## Pt(111)/w-Al0.67Sc0.33N(0001)/Pt(111) capacitor in short circuit, 8 cation planes thick, ordered alloy with zigzag chains of the rarer cation, fcc Pt strained to fit the film, single domain, with 1/3 F added for each outermost cation at its top interface, polarized toward the top interface
PBEsol on r²SCAN+rVV10 geometries results
remark: not checked against measurements
shift of the top interface's electron barrier from the stoichiometric interface's: -1.17 eV

## COOH adsorbate on Ru(0001) with a preadsorbed chd density of 1.3 nm⁻², 1.59 nm² cell, chd: 1,3-cyclohexadiene
RPBE//rev-vdW-DF2 results
remark: the same calculation in rev-vdW-DF2 missed its lab check on clean surfaces; the search may have missed a lower arrangement of the layer; the clean surface's cell may differ in width
change in adsorption energy from the clean surface (positive if weaker): 0.14 eV

## reaction Rh(EtCp)(chd)* → Rh(cyclo[C(CHCH3)CHCHCHCH])(chd)* + H* on Rh(100), chd: 1,3-cyclohexadiene
rev-vdW-DF2 results
remark: this method puts whole depositions too far uphill; a bond is so stretched that an adsorbate may be little more than its pieces; an adsorbate's ring lies on the surface, and has nearly left its metal
reaction energy (each species adsorbed separately): -3.17 eV

## hydroxylated α-Al2O3 (0001) facet with bridge-bonded OH at a surface concentration of 15.3/nm², surface O atom (bonded to H and 2 Al, and to Al of the adsorbate; 0.1 Å above the adsorbate-free surface's top heavy atom; one of 2 alike) beside the adsorbed product of the step O-H* + AlBr3 → O-AlBr2* + HBr, coverage 0.73 per nm²
r²SCAN+rVV10 results
remark: the product may have lower forms
bond length O-H: 0.98 Å
shortest bond length O-Al: 1.89 Å
longest bond length O-Al: 2.21 Å
bond length O-Al (to the adsorbate): 1.90 Å

## precursor complex of the gas-phase proton-transfer ligand exchange Pt(acac)2 + CH3CH(CH3)OH → Pt(CH3CH(CH3)O)(acac) + Hacac, singlet; Hacac: acetylacetone (enol), acac: acetylacetonate
ωB97X-D3(BJ) results
H-O distance (bond that the reaction forms): 2.19 Å
H-O Mayer bond order (bond that the reaction forms): 0.00

## ordered Hf0.5Zr0.5O2 in Pc, monoclinic, substitutional yttrium on the zirconium site neighboring substitutional tantalum on the hafnium site, polar orthorhombic phase, Hf and Zr in alternate (001) planes, charge +1, spin 1/2, about C1 symmetry, nucleus: Hf with 7 O at 2.09 to 2.26 Å, 2.11 Å from the atom with the most spin
HSE06 hybrid DFT results
remark: a lower, rearranged state exists; the isotropic part lacks core polarization
principal ¹⁷⁷Hf hyperfine value (smallest in size): -18.3 MHz
principal ¹⁷⁷Hf hyperfine value (middle in size): -18.6 MHz
principal ¹⁷⁷Hf hyperfine value (largest in size): -20.3 MHz

## a-In–Ga–Zn–O with cation ratio In:Ga:Zn = 3:2:1, Ga atom (bonded to 4 O at 1.81 to 1.87 Å) (the higher in coupling of 2 such), defect-free, quenched sample 5
r2SCAN meta-GGA results
remark: such values missed their lab check; a learned potential made the glass
quadrupole coupling C_Q of ⁷¹Ga: 13.4 MHz
field-gradient asymmetry η: 0.76

## 4H-silicon carbide in P63mc, hexagonal, substitutional magnesium on the silicon site neighboring substitutional beryllium on the silicon site, 4H polytype, charge -1, spin 1/2, on the hexagonal site of Si and the hexagonal site of Si, about C1 symmetry, nucleus: C with 4 Si at 1.88 to 1.91 Å, 2.89 Å from the atom with the most spin
DD-PBE0 on HSE06 geometries results
remark: may be spin-contaminated
isotropic ¹³C hyperfine coupling a: 12.6 MHz
axial ¹³C hyperfine coupling b (A∥ = a + 2b): 9.81 MHz
net spin on the atom (in its Voronoi cell): 0.084 electrons